DFT results

According to hybrid DFT (HSE06), a chemically disordered alloy of ScₓY₁₋ₓVO₄ (x = 0.125) (#141) has an Ec(k ≈ (0, 0, 0.19)) − E_VBM of 4.58 eV. At the hybrid DFT (HSE06) level, a chemically disordered alloy of GaSb₁₋ₓAsₓ (x = 0.244) (#216) shows an Ec(L) − E_VBM of 1.09 eV. At the hybrid DFT (HSE06) level, a chemically disordered alloy of BAs₁₋ₓNₓ (x = 0.031) (#216) shows an energy gap Eg (VBM → CB at X) of 2.12 eV. At the hybrid DFT (HSE06) level, a chemically disordered alloy of Sr₂.₇Ba₀.₃V₂O₈ (#166) (remark: The cell didn't keep the structure that is given, since the atoms of one kind of site moved 0.20 Å together, so its values are those of a distorted form) shows an Ec(k ≈ (0.38, 0, 1.13)) − E_VBM of 5.42 eV and a bandgap to the zone-center conduction band edge of 5.63 eV. According to hybrid DFT (HSE06), a chemically disordered alloy of ZnSnₓGe₁₋ₓP₂ (x = 0.5) (#122) has an Ec(k ≈ (0.14, 0, 1)) − E_VBM of 1.89 eV and an Ec(k ≈ (0, 0, 0.66)) − E_VBM of 2.08 eV. According to hybrid DFT (HSE06), a chemically disordered alloy of SrMg₂Sb₀.₄₇₆As₁.₅₂₄ (#164) has an Ec(k ≈ (0, 0.42, 0.38)) − E_VBM of 2.01 eV. According to hybrid DFT (HSE06), a chemically disordered alloy of (SbₓBi₁₋ₓ)₂Se₃ (x = 0.125) (#62) has an Ec(k ≈ (0, 0.14, 0)) − E_VBM of 1.58 eV, an Ec(k ≈ (0.27, 0.29, 0)) − E_VBM of 1.62 eV and a band gap to the lowest conduction band at (0.5, 0, 0) on the Brillouin zone boundary of 1.85 eV. According to hybrid DFT (HSE06), a random alloy of CuGaTe1.792S0.208 (I-42d) has a band gap to the lowest conduction band at (0.5, 0.5, 0) on the Brillouin zone boundary of 1.57 eV and a band gap to the lowest conduction band at (0, 0, 1) on the Brillouin zone boundary of 1.79 eV. At the hybrid DFT (HSE06) level, a chemically disordered alloy of GeₓMg₁₋ₓTe (x = 0.867) (#160) shows a band gap to the lowest conduction band at (0, 0, 1.5) on the Brillouin zone boundary of 1.28 eV and an Ec(k ≈ (0.37, 0, 0.44)) − E_VBM of 1.29 eV. At the hybrid DFT (HSE06) level, a chemically disordered alloy of SnₓSr₁₋ₓTe (x = 0.743) (#225) shows an Ec(k ≈ (0.37, 0.37, 0.1)) − E_VBM of 1.62 eV. According to hybrid DFT (HSE06), a chemically disordered alloy of HfₓZr₁₋ₓO₂ (x = 0.9) (#61) has an Ec(k ≈ (0.37, 0, 0)) − E_VBM of 5.88 eV. At the hybrid DFT (HSE06) level, a random alloy of Cu2ZnGeS1.5Se2.5 (I-42m) shows a band gap to the lowest conduction band at (0.5, 0.5, 0) on the Brillouin zone boundary of 1.33 eV. According to hybrid DFT (HSE06), a chemically disordered alloy of BaₓCa₁₋ₓMoO₄ (x = 0.1) (#88) has an Ec(k ≈ (0.38, 0.36, 1)) − E_VBM of 5.23 eV. At the hybrid DFT (HSE06) level, a chemically disordered alloy of BaYLaPdO₅ (#127) shows a gaps to the conduction edge at other points (R) of 4.09 eV, an Ec(k ≈ (0.18, 0.18, 0.42)) − E_VBM of 4.20 eV, a separation between the VBM and the A-point conduction-band edge of 4.20 eV, a bandgap to the zone-center conduction band edge of 4.30 eV and a band gap from the valence band maximum to the conduction band edge at M of 4.43 eV. At the hybrid DFT (HSE06) level, a chemically disordered alloy of LiNbₓTa₁₋ₓO₃ (x = 0.75) (#161) shows a bandgap to the zone-center conduction band edge of 5.10 eV, an Ec(k ≈ (0, 0.12, 0.01)) − E_VBM of 5.14 eV, an Ec(k ≈ (0.26, 0.27, 0.64)) − E_VBM of 5.14 eV, a band gap to the lowest conduction band at (0, 0.5, 1) on the Brillouin zone boundary of 5.18 eV and an Ec(k ≈ (0.23, 0.13, 0.13)) − E_VBM of 5.23 eV. According to hybrid DFT (HSE06), a chemically disordered alloy of MgₓZn₁₋ₓTe (x = 0.756) (#216) has an energy gap Eg (VBM → CB at X) of 3.40 eV. According to hybrid DFT (HSE06), a chemically disordered alloy of YₓLa₁₋ₓOF (x = 0.238) (#129) has an Ec(k ≈ (0.37, 0.37, 0)) − E_VBM of 6.43 eV, an Ec(k ≈ (0.35, 0.35, 0.5)) − E_VBM of 6.45 eV, an Ec(k ≈ (0.43, 0.43, 0.5)) − E_VBM of 6.48 eV, a bandgap to the zone-center conduction band edge of 6.56 eV, an Ec(k ≈ (0, 0, 0.17)) − E_VBM of 6.60 eV and an Ec(k ≈ (0.42, 0, 0)) − E_VBM of 6.66 eV. At the hybrid DFT (HSE06) level, a chemically disordered alloy of (GaₓAl₁₋ₓ)₂Se₃ (x = 0.95) (#9) shows an Ec(k ≈ (0.36, 1, −0.37)) − E_VBM of 2.45 eV. At the hybrid DFT (HSE06) level, a chemically disordered alloy of InₓAl₁₋ₓSb (x = 0.111) (#216) shows an Ec(k ≈ (0.39, 0.39, 0.39)) − E_VBM of 1.83 eV and an Ec(L) − E_VBM of 1.84 eV. At the hybrid DFT (HSE06) level, a chemically disordered alloy of BiSbS₃ (#62) shows a band gap to the lowest conduction band at (0, 0, 0.5) on the Brillouin zone boundary of 2.02 eV, an Ec(k ≈ (0, 0.26, 0)) − E_VBM of 2.11 eV and an Ec(k ≈ (0.33, 0, 0)) − E_VBM of 2.30 eV. At the hybrid DFT (HSE06) level, a chemically disordered alloy of Cu₂.₆₆₇Ag₀.₃₃₃AsS₄ (#31) shows an Ec(k ≈ (0, 0, 0.34)) − E_VBM of 1.06 eV, a band gap to the lowest conduction band at (0, 0, 0.5) on the Brillouin zone boundary of 1.16 eV, an Ec(k ≈ (0, 0.5, 0.25)) − E_VBM of 1.19 eV and a band gap to the lowest conduction band at (0, 0.5, 0) on the Brillouin zone boundary of 1.39 eV. At the hybrid DFT (HSE06) level, a chemically disordered alloy of Cu₃AsS₃.₅₈₃Se₀.₄₁₇ (#121) shows a band gap to the lowest conduction band at (0.5, 0.5, 0.5) on the Brillouin zone boundary of 0.89 eV. At the hybrid DFT (HSE06) level, a chemically disordered alloy of (VₓNb₁₋ₓ)₂O₅ (x = 0.75) (#15) shows an Ec(k ≈ (0.75, 0, −0.37)) − E_VBM of 2.98 eV, a band gap to the lowest conduction band at (1, 0, 0) on the Brillouin zone boundary of 2.99 eV, a band gap to the lowest conduction band at (0.5, 0.5, 0) on the Brillouin zone boundary of 3.34 eV, an Ec(k ≈ (0.1, 0.45, 0.04)) − E_VBM of 3.36 eV and an Ec(k ≈ (0, 0.55, 0)) − E_VBM of 3.37 eV. At the hybrid DFT (HSE06) level, a chemically disordered alloy of W(S₁₋ₓSeₓ)₂ (x = 0.375) (#194) shows a band gap from the valence band maximum to the conduction band edge at K of 1.70 eV.